Simulation summary

compound; symmetry; method; result
orthorhombic BaPb3Ti4O12; Pmm2; HSE; calculated E_g 3.1 eV
orthorhombic FrAgThS3; Cmcm; r²SCAN+rVV10; "conduction-band effective mass along a 0.70 m_0; effective mass of electrons along the crystallographic b axis 2.2 m_0; m_e* along c 2.9 m_0"
V2WIr5; Pbam; r²SCAN; mean imaginary part of the interband dielectric function from 800 to 2500 nm 78
monoclinic C19H15NOS2; P21; r²SCAN+rVV10; "H–N nearest-neighbor distance 1.02 angstrom; C–H nearest-neighbor distance 1.08 angstrom; C–O nearest-neighbor distance 1.23 angstrom; minimum C–C interatomic distance 1.37 angstrom; C–S nearest-neighbor distance 1.71 angstrom"
triclinic Ba8Al10O5(BO3)12; P-1; r²SCAN; "average QTAIM charge of Ba 1.66 e; average QTAIM charge of Al 2.57 e; average QTAIM charge of B 2.42 e; average QTAIM charge of O -1.66 e"
orthorhombic Bi2CoPtO8; Cmmm; r²SCAN+U; electronic DOS at the Fermi energy 0.037 per eV per atom
monoclinic Ni6RhZn2; C2/m; r²SCAN; "Rh-site V_zz -2.86 ×10²¹ V/m²; EFG asymmetry (Rh) 0.17; Zn-site V_zz 1.38 ×10²¹ V/m²; EFG asymmetry (Zn) 0.04; magnitude of e²qQ/h at the Zn site 4.08 MHz; highest zero-field quadrupole resonance frequency of the Zn nuclei 1.22 MHz"
monoclinic ScPt2Si3; C2/m; r²SCAN; ρλ figure of merit along the worst transport axis 53.7 ×10⁻¹⁶ Ω m²
orthorhombic NbCoPd; Cmcm; r²SCAN; "critical temperature for antiferromagnetic order 399 K; molecular-field ordering temperature 511 K; paramagnetic Curie temperature θ_p -242 K; spin wave (SW) bandwidth W_SW 289 meV; maximum magnon velocity 87 km s⁻¹; min. magnon speed 65 km s⁻¹"
tetragonal BeSnP2; I-42d; r²SCAN; bulk modulus 79 GPa
monoclinic strontium orthogermanate; P21/c; r²SCAN; "slope of E_g versus pressure 74.2 meV/GPa; calculated slope of E_g versus the natural logarithm of volume -6.48 eV; calculated direct band gap deformation potential ∂E_g,dir/∂ln V -6.47 eV; B 87.3 GPa"
Sr2Cu7Al12; P-3; r²SCAN; "ε″ (interband, 3 eV) 15; ε″ (interband, 5 eV) 4.3"
FeZrBr7; Pc; r²SCAN+U+rVV10; "Fe–Br nearest-neighbor distance 2.28 angstrom; Zr–Br nearest-neighbor distance 2.48 angstrom"
cubic Sr2AmVO6; Fm-3m; r²SCAN; "local magnetic moment on Am 4.77 μB; local magnetic moment on V 0.55 μB; local magnetic moment on O -0.05 μB"
orthorhombic LaCuMg2S4; Cmcm; r²SCAN; "slope of E_g versus pressure -7.6 meV/GPa; calculated slope of E_g versus the natural logarithm of volume 0.60 eV; calculated direct band gap deformation potential ∂E_g,dir/∂ln V 0.02 eV; B 79.5 GPa"
monoclinic Ti3Mn8In; Cm; r²SCAN; "C11 168 GPa; C12 12.6 GPa; C13 26.1 GPa; C22 187 GPa; C23 11.0 GPa; C33 198 GPa"
monoclinic Hf2Zr3; C2/c; r²SCAN; "dip position in the reflection spectrum 700 nm; R at the reflectance dip 58 %"
monoclinic Rb2KInCl4; P2/m; r²SCAN+rVV10; "magnitude of e²qQ/h at the In site 9.87 MHz; highest zero-field quadrupole resonance frequency of the In nuclei 1.52 MHz"
orthorhombic CuPdPtSe4; Imma; r²SCAN; "Re ε_r at 633 nm wavelength 5.2; ε″(633 nm) 18"
tetragonal Ra2YCr3O8; P4/mmm; r²SCAN+U; "T_lum (film thickness 10 nm) 79 %; hyperbolic bandwidth 0.16 eV; mean imaginary part of the interband dielectric function from 800 to 2500 nm 0.59"
monoclinic InGaF4; C2/c; r²SCAN; "Ga 4p PDOS per atom integrated over occupied states 0.6; occupied Ga 4p band center relative to the valence band maximum -6.36 eV; F 2p PDOS per atom integrated over occupied states 5.5; occupied F 2p band center relative to the valence band maximum -5.05 eV"
rhombohedral Ti6GaC; R-3; r²SCAN; "ρλ figure of merit along the worst transport axis 29.2 ×10⁻¹⁶ Ω m²; transport spin polarisation 24 %"
orthorhombic SrCaMnTiO6; Pma2; r²SCAN+U; "mean Sr Bader volume 14.8 Å³; mean Ca Bader volume 11.5 Å³; mean Mn Bader volume 6.6 Å³; mean Ti Bader volume 6.5 Å³; mean O Bader volume 12.0 Å³"
LaCu3Al2; Cmmm; r²SCAN; electronic DOS at the Fermi energy 0.42 per eV per atom
tetragonal WMnIr6; P4/mmm; r²SCAN; "absorption cross section per unit volume of a small sphere in water from 400 to 700 nm 6.7 μm²/μm³; absorption cross section per unit volume of a small sphere in water from 700 to 1350 nm 3.3 μm²/μm³"
triclinic C15H11Cl2NOS; P-1; r²SCAN+rVV10; calculated direct band gap 3.62 eV
Au3GaSb; P21/m; r²SCAN; "absorption cross section per unit volume of a small sphere in water from 400 to 700 nm 20 μm²/μm³; absorption cross section per unit volume of a small sphere in water from 700 to 1350 nm 4.3 μm²/μm³"
cubic Fr2LiTlBr6; Fm-3m; r²SCAN + SOC; "spin-splitting energy ΔE (VB) 0.00 meV; valence-band spin-splitting constant 0.00 eV Å; conduction-band spin splitting 0.00 meV; spin-splitting strength α in the conduction band 0.00 eV Å"
BaLaMnNbO6; P1; r²SCAN+U; "Ba-site V_zz -8.75 ×10²¹ V/m²; EFG asymmetry (Ba) 0.33; magnitude of e²qQ/h at the Ba site 49.9 MHz; highest zero-field quadrupole resonance frequency of the Ba nuclei 25.4 MHz; La-site V_zz -11.1 ×10²¹ V/m²; EFG asymmetry (La) 0.35"
tetragonal YRh4ZnAl2; P4/mmm; r²SCAN; volume 15 Å³/atom
monoclinic C14H10Br2HgN4S2; C2/c; r²SCAN+rVV10 shifted to the HSE06 gap; "refractive index n_a at 589 nm 1.84; refractive index along the b axis at 589 nm 1.99; refractive index at 589 nm normal to the ab plane 2.01"
orthorhombic FrMgAlF6; Imma; r²SCAN; "mean Fr Bader volume 37.8 Å³; mean Mg Bader volume 4.5 Å³; mean Al Bader volume 3.0 Å³; mean F Bader volume 13.9 Å³"